Computed values

Crystal  Space group  System  Functional  Result
monoclinic MgY2Zn2Cd2  C2/m  -  PET-MAD-S 1.6 (machine-learned potential)  enthalpy of formation -0.35 eV per atom
trigonal RaCd2P2  P-3m1  Te_P, sublattice concentration 1/12  r²SCAN  unit-cell parameter a 4.521 Å; length of lattice vector c 7.822 Å; average of the 4 shortest interatomic distances from the doping site 3.019 Å; ΔV_atom/V_atom 3.325 %